DFT results

r2SCAN+U+rVV10 predicts that monoclinic CuSiO3(001) surface (space group C2/m) has an E_surf of 0.15 J m-2. r²SCAN predicts that the (103) surface of Ru2Nb3O10 (space group P42/mnm) has an E_surf of 1.43 J m-2. r2SCAN+rVV10 predicts that trigonal IrSbI(0001) surface (space group P-3m1) has an E_surf of 0.14 J m-2. r²SCAN gives monoclinic Y2GeO5(100) surface (space group C2/c) an E_surf of 1.02 J m-2.